Calculated properties

At the r2SCAN+D3(BJ) level, HfSSe (C2/m) shows an average layer-to-layer distance of 6.093 Å.